{"compound": "Na3MnAgBi2", "space_group": "C2", "method": "r²SCAN+rVV10", "largest atomic moment [μB]": 4.37, "magnetisation [T]": 0.00, "lead of parallel spins over the best other order [meV per magnetic atom]": -60}
{"compound": "SrHgSe2", "space_group": "Pmc21", "method": "HSE06", "calculated band gap [eV]": 1.59}
{"compound": "potassium hexachlorotantalate(V)", "space_group": "#149", "method": "r²SCAN+rVV10", "volume [Å³ per atom]": 30.1}
{"compound": "YNi₃Zn₂", "space_group": "#191", "system": "no spin", "method": "r2SCAN", "calculated band gap [eV]": 0.00}
{"compound": "Tl2HfF6", "space_group": "P-3m1", "method": "r²SCAN with spin-orbit coupling", "spin splitting at the valence edge in r2SCAN [meV]": 0.000, "Rashba coefficient of the valence edge in r2SCAN [eV Å]": 0.00, "spin splitting at the conduction edge in r2SCAN [meV]": 0.000, "Rashba coefficient of the conduction edge in r2SCAN [eV Å]": 0.00, "valley splitting of the valence edge in r2SCAN [meV]": 0.000}
{"compound": "AcICl₃", "space_group": "#4", "method": "r²SCAN+rVV10", "density [g/cm³]": 4.76, "cohesive energy [eV/atom]": 4.17}
{"compound": "Rb2LiFe2S4", "space_group": "C2/m", "method": "r2SCAN", "volume [Å³ per atom]": 23.9}
{"compound": "vanadium triiodide", "space_group": "#193", "method": "r²SCAN+U+rVV10", "volume [Å³ per atom]": 35.9}
{"compound": "Na4AgHg2Cd", "space_group": "P-4m2", "method": "r2SCAN", "volume [Å³ per atom]": 22.7}
{"compound": "Fe2P-type dinickel phosphide", "method": "r2SCAN", "bulk modulus [GPa]": 209}
{"compound": "ordered Mg₀.₂₅Zn₀.₇₅Se", "space_group": "#115", "method": "r2SCAN", "net magnetic moment [μB per atom]": 0.00}
{"compound": "RbTbS₂", "space_group": "#166", "method": "r²SCAN+rVV10", "formation energy [eV per atom]": -2.18}
{"compound": "TbGaF₆", "space_group": "#225", "method": "PBE", "remark": "4f moments left out", "net magnetic moment [μB per atom]": 0.00}
{"compound": "Rb₂OsO₂Cl₄", "space_group": "#139", "method": "r2SCAN", "electronic permittivity by r2SCAN": 2.91}
{"compound": "GeAsH", "space_group": "#156", "method": "r²SCAN+rVV10", "density [g/cm³]": 4.07, "cohesive energy [eV/atom]": 3.09}
{"compound": "CoPd₂", "space_group": "#140", "method": "PBE", "density [g/cm³]": 10.43, "energy above competing phases [meV/atom]": 93, "cohesive energy [eV/atom]": 4.06, "states at Fermi level [per eV per atom]": 1.29}